Calculated properties

| Compound | Space group | Case | Theory | Remark | Result |
|---|---|---|---|---|---|
| Pd7CuAs2 | I4/mmm | (100) surface, 4.0 Å film | PBEsol | - | E_surf 1.36 J m-2 |
| α-MoB2 | P6/mmm | (11-20) surface, 7.5 Å film | optB86b-vdW | - | work function Φ 5.42 eV |
| LaSmN2 | P4/mmm | - | HISS | doubtful: the run may have ended in a false, metastable or unconverged electronic or spin state | theoretical band gap 0.00 eV |
| ordered Cd₀.₇₅Zn₀.₂₅Se₀.₇₅Te₀.₂₅ | Pm | gold-for-zinc substitution, 1-in-4 replacement | PET-OMat-S (machine-learned potential) | - | substitutional energy 1.58 eV |